With HSE06-D3(BJ)//r2SCAN+rVV10 with a CCSD(T) cluster correction, we obtain for the etch step (*O)3Si(OH) + HF(g) + NH3(g) → (*O)2SiF(OH) + *OH + NH3(g) (HF breaking the Si-O back bond, with NH3 as the proton's relay) on silylated a-SiO2 (OSiMe3: 2.1 nm⁻², OH: 2.1 nm⁻²) (at the Si that starts bonded to O at 1.60, O at 1.61, O at 1.62 and O at 1.65 Å, whose 1.61 Å bond breaks, 1.45 nm² cell) (remark: r2SCAN+rVV10 missed its lab check on barriers; a lower path may exist; a proton is already shared or passed in the adsorbed state; one patch of a glass that a learned potential made; one site of one small amorphous model) an activation barrier (from the adsorbed state) of 1.56 eV.